First-principles data

SevenNet-0 (machine-learned potential) predicts that YGaAl₄N₆ [P3m1] (remark: without LO-TO splitting) has a highest zone-center phonon frequency of 769 cm⁻¹.
GGA-PBEsol gives Hf₃ZrNb₂N₆ [P3m1] a formation energy of -1.79 eV per atom.
GGA-PBEsol predicts that CaSc₂Si₂ [P4mm] has a formation energy of -0.25 eV per atom.
SevenNet-0 (machine-learned potential) predicts that FeNiSi₂ [P2₁] (+3% [100] uniaxial strain) has a volume of 11.3 Å³ per atom.
GGA-PBEsol gives anatase-type zirconia [I4₁/amd] ((001) biaxial strain, ε = -1.5%) (remark: without LO-TO splitting) a highest zone-center phonon frequency of 651 cm⁻¹. Experiment gives unstrained ZrO2 (monoclinic, P21/c) a highest zone-centre phonon of 757 cm⁻¹ (highest Raman-active mode, Raman spectroscopy).
AM05 predicts that Pd₃Cu [Pmmm] has a density of states within about 0.2 eV of the Fermi level of 1.387 states/eV per atom and a mean Fermi velocity of 2.391 10⁵ m/s.
r2SCAN+rVV10 predicts that In₂SeS [P6̄m2] (ε_biax = +2% in the (0001) plane, all other strains zero) has a calculated smallest direct gap of 0.666 eV.
rev-vdW-DF2 predicts that Mo₂SeTe₃ [P6̄m2] (ordered P3m1 structure with 15% unlike-atom pairs) has an energy relative to the P-3m1 order with 20% unlike pairs of 1.639 meV/atom.
GGA-PBEsol predicts that Ti₂TaMo₃ [Cmmm] ((001) biaxial strain, ε = -1%) has a longest distance from Mo to its first shell of neighbours of 3.197 Å and a strain normal to the (001) plane of 1.094 %.
r2SCAN meta-GGA predicts that Rb₂InCuCl₆ [Fm3̄m] ((001) biaxial strain, ε = -1.2%) has a volume of 25.6 Å³ per atom.
SevenNet-0 (machine-learned potential) gives Mn₆InZnN₂ [P4/mmm] an elastic constant C44 of 40.88 GPa.
GGA-PBE gives L12 TaCo₃ an elastic constant C44 of 174.9 GPa, a Poisson's ratio (Hill average) of 0.270, a longitudinal speed of sound in a polycrystal of 5.921 km/s, a transverse speed of sound in a polycrystal of 3.324 km/s and an elastic Debye temperature of 481.4 K.